Relaxed structures from a DFT study of AlH(CH3)2 adsorbed on Al/Rh-terminated RhAl(110) precovered with 3.0 PF3 per nm²

They can include metastable forms and reference structures, such as a clean host or a free molecule. Learned potentials proposed many of the starting structures, and made any amorphous part.

A slab (Al33C2F9H7P3Rh32), relaxed in rev-vdW-DF2 with the first 32 atoms held:
86
Lattice="10.3569 0 0 -3.4523 9.7646 0 0 0 27.5" pbc="T T F"
Rh 0.863 1.221 6
Al 3.452 1.221 6
Rh 6.042 1.221 6
Al 8.631 1.221 6
Al 0 3.662 6
Rh 2.589 3.662 6
Al 5.178 3.662 6
Rh 7.768 3.662 6
Rh -0.863 6.103 6
Al 1.726 6.103 6
Rh 4.315 6.103 6
Al 6.905 6.103 6
Al -1.726 8.544 6
Rh 0.863 8.544 6
Al 3.452 8.544 6
Rh 6.042 8.544 6
Al 0 0 8.114
Rh 2.589 0 8.114
Al 5.178 0 8.114
Rh 7.768 0 8.114
Rh -0.863 2.441 8.114
Al 1.726 2.441 8.114
Rh 4.315 2.441 8.114
Al 6.905 2.441 8.114
Al -1.726 4.882 8.114
Rh 0.863 4.882 8.114
Al 3.452 4.882 8.114
Rh 6.042 4.882 8.114
Rh -2.589 7.324 8.114
Al 0 7.324 8.114
Rh 2.589 7.324 8.114
Al 5.179 7.324 8.114
Rh 0.861 1.222 10.245
Al 3.459 1.23 10.243
Rh 6.043 1.219 10.165
Al 8.63 1.219 10.237
Al 0.006 3.671 10.243
Rh 2.586 3.668 10.17
Al 5.171 3.652 10.241
Rh 7.769 3.66 10.245
Rh -0.856 6.102 10.17
Al 1.723 6.099 10.244
Rh 4.327 6.096 10.237
Al 6.912 6.113 10.243
Al -1.733 8.534 10.241
Al 3.45 8.541 10.24
Rh 6.04 8.545 10.165
Rh 0.853 8.552 10.237
Rh 4.312 2.447 12.245
Rh -2.583 7.323 12.244
Rh 0.86 4.879 12.251
Rh 4.286 9.723 12.258
Al 5.175 0.029 12.412
Al 6.9 2.367 12.362
Al 1.764 2.461 12.357
Al -1.721 4.925 12.357
Al 3.418 4.889 12.387
Al 0.017 7.294 12.388
Rh 2.583 7.317 12.402
Al 5.206 7.33 12.41
Al 6.835 9.736 12.362
Rh -0.853 2.456 12.455
Rh 6.032 4.857 12.453
Rh -0.885 9.747 12.453
H 2.421 7.065 14.015
Al 3.57 8.715 14.535
P -0.686 2.695 14.611
P 5.923 4.558 14.606
P -1.134 9.546 14.606
H 5.146 0.755 15.196
F 6.317 3.143 15.219
H 5.894 7.549 15.202
F -2.601 9.449 15.216
F 0.734 2.662 15.317
F -1.192 4.024 15.315
F 4.54 4.704 15.367
F -0.539 8.291 15.369
F 2.836 0.893 15.595
F 8.951 1.679 15.582
F 6.798 5.417 15.595
C 5.819 0.03 15.67
C 4.986 7.943 15.676
H 6.49 0.613 16.324
H 4.569 7.155 16.324
H 5.313 8.771 16.328
H 1.761 9.139 16.318

A slab (Al33C2F9H7P3Rh32), relaxed in rev-vdW-DF2 with the first 32 atoms held:
86
Lattice="10.3569 0 0 -3.4523 9.7646 0 0 0 27.5" pbc="T T F"
Rh 0.863 1.221 6
Al 3.452 1.221 6
Rh 6.042 1.221 6
Al 8.631 1.221 6
Al 0 3.662 6
Rh 2.589 3.662 6
Al 5.178 3.662 6
Rh 7.768 3.662 6
Rh -0.863 6.103 6
Al 1.726 6.103 6
Rh 4.315 6.103 6
Al 6.905 6.103 6
Al -1.726 8.544 6
Rh 0.863 8.544 6
Al 3.452 8.544 6
Rh 6.042 8.544 6
Al 0 0 8.114
Rh 2.589 0 8.114
Al 5.178 0 8.114
Rh 7.768 0 8.114
Rh -0.863 2.441 8.114
Al 1.726 2.441 8.114
Rh 4.315 2.441 8.114
Al 6.905 2.441 8.114
Al -1.726 4.882 8.114
Rh 0.863 4.882 8.114
Al 3.452 4.882 8.114
Rh 6.042 4.882 8.114
Rh -2.589 7.324 8.114
Al 0 7.324 8.114
Rh 2.589 7.324 8.114
Al 5.179 7.324 8.114
Rh 0.902 1.188 10.205
Al 3.461 1.235 10.241
Rh 6.045 1.219 10.168
Al 8.638 1.23 10.22
Al -0.016 3.639 10.237
Rh 2.543 3.695 10.208
Al 5.165 3.653 10.243
Rh 7.724 3.688 10.205
Rh -0.816 6.071 10.208
Rh 4.33 6.098 10.234
Al 6.916 6.116 10.242
Al -1.73 8.528 10.243
Al 3.455 8.547 10.245
Rh 6.039 8.546 10.168
Rh 0.854 8.556 10.234
Al 1.733 6.113 10.269
Rh 9.479 2.42 12.221
Rh 4.309 2.453 12.235
Rh -2.575 7.321 12.235
Al 1.718 2.428 12.338
Al 8.621 4.87 12.338
Rh 4.302 9.745 12.265
Al 5.188 0.042 12.402
Al 6.92 2.37 12.411
Al 3.455 4.893 12.379
Al 0.009 7.329 12.379
Rh 2.601 7.34 12.393
Al 5.215 7.347 12.403
Al 6.833 9.755 12.412
Rh 0.847 4.859 12.47
Rh 6.038 4.873 12.463
Rh -0.87 9.759 12.463
H 2.56 7.283 14.042
P 2.314 0.046 14.623
P 6.176 4.634 14.623
Al 3.679 8.862 14.571
P 0.746 4.717 14.654
H 5.182 0.823 15.219
F 6.614 3.228 15.223
H 5.96 7.598 15.209
F -2.609 9.756 15.226
F -0.058 3.557 15.366
F 2.784 1.307 15.454
F 2.085 4.567 15.482
F 4.916 4.844 15.547
F 7.21 5.495 15.455
F 0.134 5.918 15.481
F -0.52 8.693 15.547
C 5.895 0.143 15.704
C 5.083 8.043 15.698
H 6.542 0.777 16.337
H 5.466 8.863 16.329
H 4.644 7.287 16.369
H 1.879 9.24 16.375

A slab (Al33C2F9H7P3Rh32), relaxed in rev-vdW-DF2 with the first 32 atoms held:
86
Lattice="10.3569 0 0 -3.4523 9.7646 0 0 0 27.5" pbc="T T F"
Rh 0.863 1.221 6
Al 3.452 1.221 6
Rh 6.042 1.221 6
Al 8.631 1.221 6
Al 0 3.662 6
Rh 2.589 3.662 6
Al 5.178 3.662 6
Rh 7.768 3.662 6
Rh -0.863 6.103 6
Al 1.726 6.103 6
Rh 4.315 6.103 6
Al 6.905 6.103 6
Al -1.726 8.544 6
Rh 0.863 8.544 6
Al 3.452 8.544 6
Rh 6.042 8.544 6
Al 0 0 8.114
Rh 2.589 0 8.114
Al 5.178 0 8.114
Rh 7.768 0 8.114
Rh -0.863 2.441 8.114
Al 1.726 2.441 8.114
Rh 4.315 2.441 8.114
Al 6.905 2.441 8.114
Al -1.726 4.882 8.114
Rh 0.863 4.882 8.114
Al 3.452 4.882 8.114
Rh 6.042 4.882 8.114
Rh -2.589 7.324 8.114
Al 0 7.324 8.114
Rh 2.589 7.324 8.114
Al 5.179 7.324 8.114
Rh 0.811 1.241 10.207
Al 3.438 1.214 10.243
Rh 5.999 1.233 10.205
Al 8.612 1.218 10.225
Rh 2.569 3.673 10.221
Al 5.177 3.655 10.248
Rh 7.765 3.666 10.249
Rh -0.814 6.077 10.219
Al 1.74 6.121 10.223
Rh 4.371 6.073 10.2
Al 6.93 6.114 10.242
Al -1.729 8.532 10.219
Rh 6.047 8.544 10.168
Rh 0.856 8.554 10.187
Al 3.447 8.552 10.226
Al -0.002 3.664 10.267
Rh 7.779 0.019 12.219
Rh -2.575 7.329 12.24
Rh 2.612 7.319 12.2
Rh 2.585 0.033 12.266
Al 6.828 2.414 12.337
Al 3.49 4.876 12.318
Al 1.682 2.423 12.356
Rh 4.276 2.431 12.371
Al -1.691 4.913 12.366
Al -0.016 7.41 12.4
Al 5.183 7.382 12.353
Al -3.404 9.72 12.408
Rh 9.446 2.419 12.464
Rh 0.917 4.931 12.476
Rh 6.063 4.901 12.461
Al 1.775 9.693 12.686
H 4.167 2.6 14.017
Al 3.495 0.853 14.434
P 9.088 2.027 14.581
P 6.159 5.193 14.629
P 1.256 5.268 14.61
H 2.809 9.259 14.653
C 1.828 9.653 14.979
F 2.267 6.386 15.129
F 7.611 2.148 15.185
F 9.436 0.628 15.253
F 5.641 6.545 15.285
F 7.55 5.136 15.39
F 1.862 4.102 15.494
F 5.376 4.217 15.598
F 0.062 5.672 15.564
H 1.381 8.832 15.563
H 5.551 0.714 15.663
F -0.582 2.92 15.691
H 1.636 1.579 16.101
C 2.617 1.091 16.169
H 2.467 0.101 16.631
H 3.243 1.691 16.848

A slab (Al33C2F9H7P3Rh32), relaxed in rev-vdW-DF2 with the first 32 atoms held:
86
Lattice="10.3569 0 0 -3.4523 9.7646 0 0 0 27.5" pbc="T T F"
Rh 0.863 1.221 6
Al 3.452 1.221 6
Rh 6.042 1.221 6
Al 8.631 1.221 6
Al 0 3.662 6
Rh 2.589 3.662 6
Al 5.178 3.662 6
Rh 7.768 3.662 6
Rh -0.863 6.103 6
Al 1.726 6.103 6
Rh 4.315 6.103 6
Al 6.905 6.103 6
Al -1.726 8.544 6
Rh 0.863 8.544 6
Al 3.452 8.544 6
Rh 6.042 8.544 6
Al 0 0 8.114
Rh 2.589 0 8.114
Al 5.178 0 8.114
Rh 7.768 0 8.114
Rh -0.863 2.441 8.114
Al 1.726 2.441 8.114
Rh 4.315 2.441 8.114
Al 6.905 2.441 8.114
Al -1.726 4.882 8.114
Rh 0.863 4.882 8.114
Al 3.452 4.882 8.114
Rh 6.042 4.882 8.114
Rh -2.589 7.324 8.114
Al 0 7.324 8.114
Rh 2.589 7.324 8.114
Al 5.179 7.324 8.114
Rh 0.827 1.248 10.207
Al 3.445 1.206 10.23
Rh 6.03 1.228 10.227
Al 8.632 1.22 10.244
Rh 2.638 3.631 10.215
Rh 7.815 3.633 10.203
Al 0.019 3.675 10.221
Al 5.194 3.669 10.231
Rh -0.899 6.131 10.205
Al 1.73 6.095 10.239
Rh 4.273 6.126 10.209
Al 6.896 6.092 10.229
Rh 0.899 8.512 10.191
Rh 6.039 8.546 10.246
Al -1.727 8.559 10.232
Al 3.447 8.537 10.266
Rh 0.875 4.886 12.212
Rh 6.057 4.864 12.223
Rh -0.861 9.756 12.226
Al 1.746 2.424 12.341
Al 6.913 2.459 12.345
Al 8.631 4.874 12.333
Al 0.01 7.339 12.32
Al 5.216 7.262 12.312
Al 1.681 9.739 12.295
Al 3.478 4.872 12.374
Al -3.424 9.76 12.381
Rh 4.326 9.763 12.396
Rh 4.334 2.425 12.465
Rh -0.825 2.453 12.463
Rh -2.571 7.31 12.466
Rh 2.609 7.293 12.513
H 7.318 0.591 13.871
Al 3.713 8.452 14.418
P 4.293 2.334 14.626
P -0.763 2.634 14.637
H 1.181 6.416 14.578
P -2.521 7.217 14.632
C 2.033 7.087 14.753
H 1.605 7.931 15.329
F 4.982 1.109 15.392
F 2.916 2.275 15.415
F 8.243 2.843 15.448
F 0.07 3.772 15.359
F -1.336 6.455 15.373
H 2.702 6.51 15.412
F 6.654 6.526 15.434
F -0.216 1.425 15.503
F 4.952 3.477 15.501
F -2.45 8.539 15.501
C 4.334 8.651 16.256
H 5.311 9.152 16.301
H 4.408 7.692 16.79
H 3.615 9.283 16.805

A slab (Al33C2F9H7P3Rh32), relaxed in rev-vdW-DF2 with the first 32 atoms held:
86
Lattice="10.3569 0 0 -3.4523 9.7646 0 0 0 27.5" pbc="T T F"
Rh 0.863 1.221 6
Al 3.452 1.221 6
Rh 6.042 1.221 6
Al 8.631 1.221 6
Al 0 3.662 6
Rh 2.589 3.662 6
Al 5.178 3.662 6
Rh 7.768 3.662 6
Rh -0.863 6.103 6
Al 1.726 6.103 6
Rh 4.315 6.103 6
Al 6.905 6.103 6
Al -1.726 8.544 6
Rh 0.863 8.544 6
Al 3.452 8.544 6
Rh 6.042 8.544 6
Al 0 0 8.114
Rh 2.589 0 8.114
Al 5.178 0 8.114
Rh 7.768 0 8.114
Rh -0.863 2.441 8.114
Al 1.726 2.441 8.114
Rh 4.315 2.441 8.114
Al 6.905 2.441 8.114
Al -1.726 4.882 8.114
Rh 0.863 4.882 8.114
Al 3.452 4.882 8.114
Rh 6.042 4.882 8.114
Rh -2.589 7.324 8.114
Al 0 7.324 8.114
Rh 2.589 7.324 8.114
Al 5.179 7.324 8.114
Rh 6.026 1.236 10.225
Al 8.635 1.221 10.246
Rh 2.638 3.63 10.212
Rh 7.824 3.633 10.204
Al 0.022 3.66 10.231
Al 5.198 3.673 10.226
Rh -0.854 6.093 10.159
Al 1.73 6.097 10.242
Rh 4.274 6.128 10.201
Al 6.91 6.101 10.215
Al -1.742 8.533 10.228
Rh 0.853 8.544 10.231
Rh 5.998 8.575 10.203
Rh 0.873 1.212 10.258
Al 3.455 1.216 10.26
Al 3.434 8.539 10.271
Rh 0.872 4.864 12.229
Rh 6.076 4.867 12.208
Rh -2.569 7.311 12.222
Al 5.162 0.004 12.315
Al 6.948 2.463 12.322
Al 3.463 4.904 12.33
Al 5.276 7.249 12.312
Al -0.005 7.256 12.29
Al 1.763 2.439 12.361
Al -1.737 4.923 12.393
Al 6.877 9.714 12.373
Rh 4.3 9.759 12.399
Rh -0.818 2.44 12.469
Rh 4.356 2.474 12.479
Rh 2.615 7.301 12.494
Rh -0.863 9.714 12.474
H 7.313 0.427 13.951
Al 3.896 8.329 14.406
P -0.807 2.776 14.629
P 4.577 2.859 14.619
H 1.134 6.735 14.65
P -1.03 9.349 14.618
C 2.146 7.139 14.773
F 4.937 4.297 15.196
F -1.306 7.902 15.218
F 8.603 3.88 15.276
H 2.707 6.368 15.32
F 0.513 3.214 15.388
F 1.35 0.343 15.507
F 5.66 2.059 15.468
H 1.982 7.997 15.463
F 0.23 9.651 15.548
F 9.137 1.605 15.609
F 3.346 2.615 15.588
H 5.861 8.608 16.018
C 4.855 8.171 16.097
H 4.96 7.117 16.399
H 4.324 8.701 16.905

A slab (Al33C2F9H7P3Rh32), relaxed in rev-vdW-DF2 with the first 32 atoms held:
86
Lattice="10.3569 0 0 -3.4523 9.7646 0 0 0 27.5" pbc="T T F"
Rh 0.863 1.221 6
Al 3.452 1.221 6
Rh 6.042 1.221 6
Al 8.631 1.221 6
Al 0 3.662 6
Rh 2.589 3.662 6
Al 5.178 3.662 6
Rh 7.768 3.662 6
Rh -0.863 6.103 6
Al 1.726 6.103 6
Rh 4.315 6.103 6
Al 6.905 6.103 6
Al -1.726 8.544 6
Rh 0.863 8.544 6
Al 3.452 8.544 6
Rh 6.042 8.544 6
Al 0 0 8.114
Rh 2.589 0 8.114
Al 5.178 0 8.114
Rh 7.768 0 8.114
Rh -0.863 2.441 8.114
Al 1.726 2.441 8.114
Rh 4.315 2.441 8.114
Al 6.905 2.441 8.114
Al -1.726 4.882 8.114
Rh 0.863 4.882 8.114
Al 3.452 4.882 8.114
Rh 6.042 4.882 8.114
Rh -2.589 7.324 8.114
Al 0 7.324 8.114
Rh 2.589 7.324 8.114
Al 5.179 7.324 8.114
Al 3.463 1.216 10.223
Rh 6.086 1.189 10.22
Rh 0.824 1.26 10.205
Rh 7.807 3.633 10.21
Al 0.004 3.682 10.222
Rh 2.582 3.668 10.165
Al 5.183 3.654 10.225
Rh -0.912 6.139 10.207
Al 1.709 6.089 10.229
Rh 4.266 6.129 10.21
Al 6.879 6.091 10.233
Rh 0.907 8.515 10.21
Rh 6.052 8.535 10.233
Al -1.722 8.57 10.235
Al 8.624 1.209 10.272
Al 3.458 8.55 10.285
Rh 2.594 0.017 12.225
Rh 4.318 2.431 12.22
Rh 0.837 4.875 12.226
Rh 6.027 4.872 12.223
Al 0.028 0.037 12.335
Al 8.58 4.915 12.326
Al -0.025 7.357 12.322
Al 5.151 0.034 12.443
Al 1.805 2.438 12.376
Rh -0.847 2.49 12.447
Al 6.854 2.454 12.434
Al 3.472 4.809 12.383
Al 5.158 7.29 12.356
Rh 7.762 0.019 12.462
Rh 2.54 7.27 12.467
Rh 7.746 7.347 12.454
H 5.001 9.274 13.863
P -0.538 2.884 14.54
P 2.322 6.872 14.6
P -2.517 7.463 14.621
Al 7.453 0.524 15.135
H 6.218 2.883 15.119
F 1.31 5.806 15.192
F 0.845 2.858 15.308
F -1.171 4.106 15.328
F -2.902 8.824 15.347
H 5.091 1.559 15.418
F 3.572 6.395 15.447
F -1.153 7.231 15.393
F 6.95 6.508 15.513
F 1.868 8.074 15.539
F 9.141 1.749 15.555
C 6.122 1.9 15.607
H 5.009 8.15 16.346
C 4.528 9.097 16.612
H 6.236 2.058 16.695
H 3.649 8.864 17.231
H 5.235 9.657 17.246

A slab (Al33C2F9H7P3Rh32), relaxed in rev-vdW-DF2 with the first 32 atoms held:
86
Lattice="10.3569 0 0 -3.4523 9.7646 0 0 0 27.5" pbc="T T F"
Rh 0.863 1.221 6
Al 3.452 1.221 6
Rh 6.042 1.221 6
Al 8.631 1.221 6
Al 0 3.662 6
Rh 2.589 3.662 6
Al 5.178 3.662 6
Rh 7.768 3.662 6
Rh -0.863 6.103 6
Al 1.726 6.103 6
Rh 4.315 6.103 6
Al 6.905 6.103 6
Al -1.726 8.544 6
Rh 0.863 8.544 6
Al 3.452 8.544 6
Rh 6.042 8.544 6
Al 0 0 8.114
Rh 2.589 0 8.114
Al 5.178 0 8.114
Rh 7.768 0 8.114
Rh -0.863 2.441 8.114
Al 1.726 2.441 8.114
Rh 4.315 2.441 8.114
Al 6.905 2.441 8.114
Al -1.726 4.882 8.114
Rh 0.863 4.882 8.114
Al 3.452 4.882 8.114
Rh 6.042 4.882 8.114
Rh -2.589 7.324 8.114
Al 0 7.324 8.114
Rh 2.589 7.324 8.114
Al 5.179 7.324 8.114
Al 3.453 1.222 10.234
Rh 6.043 1.219 10.175
Al 8.623 1.207 10.249
Rh 0.823 1.252 10.211
Rh 7.806 3.629 10.211
Al 0.011 3.676 10.247
Rh 2.588 3.662 10.177
Al 5.177 3.662 10.235
Rh -0.904 6.13 10.21
Al 1.716 6.09 10.248
Rh 4.271 6.13 10.212
Al 6.891 6.085 10.247
Rh 0.906 8.518 10.209
Rh 6.083 8.513 10.212
Al -1.713 8.563 10.243
Al 3.464 8.559 10.248
Rh 2.599 0.014 12.227
Rh 7.776 0.001 12.246
Rh 4.315 2.441 12.245
Rh 0.86 4.888 12.243
Rh 6.033 4.873 12.23
Al 0.017 0 12.363
Al 5.171 0.048 12.425
Al 1.772 2.446 12.426
Al 6.854 2.434 12.422
Al 3.461 4.834 12.428
Al 8.617 4.869 12.359
Al -0.003 7.342 12.354
Al 5.171 7.309 12.369
Rh -0.862 2.442 12.47
Rh -2.586 7.325 12.473
Rh 2.587 7.329 12.465
P 9.483 2.384 14.647
P 2.523 7.306 14.645
P 7.768 7.25 14.653
F -0.379 1.083 15.402
F 8.129 2.571 15.444
F -2.07 5.943 15.387
F 1.133 7.107 15.379
F 6.408 7.402 15.449
F -0.016 3.429 15.48
F 3.336 6.219 15.457
F -1.748 8.289 15.488
F 3.002 8.568 15.465
H 8.185 4.419 17.69
H 2.159 5.626 17.979
H 0.761 6.69 18.294
C 1.292 5.79 18.639
Al 0.143 4.207 18.748
C 8.546 4.351 18.731
H 0.825 2.764 18.857
H 8.048 3.481 19.183
H 8.185 5.258 19.242
H 1.708 6.023 19.636

A slab (Al32F9P3Rh32), relaxed in rev-vdW-DF2 with the first 32 atoms held:
76
Lattice="10.3569 0 0 -3.4523 9.7646 0 0 0 27.5" pbc="T T F"
Rh 0.863 1.221 6
Al 3.452 1.221 6
Rh 6.042 1.221 6
Al 8.631 1.221 6
Al 0 3.662 6
Rh 2.589 3.662 6
Al 5.178 3.662 6
Rh 7.768 3.662 6
Rh -0.863 6.103 6
Al 1.726 6.103 6
Rh 4.315 6.103 6
Al 6.905 6.103 6
Al -1.726 8.544 6
Rh 0.863 8.544 6
Al 3.452 8.544 6
Rh 6.042 8.544 6
Al 0 0 8.114
Rh 2.589 0 8.114
Al 5.178 0 8.114
Rh 7.768 0 8.114
Rh -0.863 2.441 8.114
Al 1.726 2.441 8.114
Rh 4.315 2.441 8.114
Al 6.905 2.441 8.114
Al -1.726 4.882 8.114
Rh 0.863 4.882 8.114
Al 3.452 4.882 8.114
Rh 6.042 4.882 8.114
Rh -2.589 7.324 8.114
Al 0 7.324 8.114
Rh 2.589 7.324 8.114
Al 5.179 7.324 8.114
Rh 0.902 1.189 10.21
Al 3.461 1.235 10.247
Rh 6.041 1.222 10.177
Al 8.63 1.219 10.235
Al -0.014 3.642 10.243
Al 5.167 3.647 10.246
Rh 2.549 3.692 10.21
Rh 7.725 3.688 10.21
Rh -0.821 6.074 10.21
Al 1.739 6.121 10.245
Rh 4.359 6.077 10.21
Al 6.915 6.115 10.247
Al -1.737 8.528 10.246
Al 3.453 8.545 10.236
Rh 6.043 8.544 10.177
Rh 0.824 8.576 10.21
Rh 7.768 0 12.247
Rh 4.307 2.44 12.244
Rh 9.485 2.428 12.227
Rh -2.587 7.316 12.244
Rh 2.595 7.332 12.23
Al 5.228 0.005 12.421
Al 1.71 2.438 12.36
Al 6.914 2.395 12.424
Al 3.46 4.898 12.361
Al 8.634 4.866 12.36
Al 0.013 7.336 12.361
Al 5.167 7.372 12.421
Al 6.858 9.758 12.424
Rh 0.863 4.882 12.469
Rh 6.041 4.879 12.462
Rh -0.866 9.763 12.462
P 2.606 0.041 14.64
P 0.901 4.936 14.649
P 6.074 4.911 14.64
F 2.183 1.364 15.404
F 2.285 4.831 15.413
F 7.461 4.958 15.404
F 5.374 6.09 15.43
F 0.347 6.208 15.413
F 0.499 9.545 15.43
F 5.439 3.718 15.459
F 0.128 3.848 15.488
F -1.756 8.807 15.46
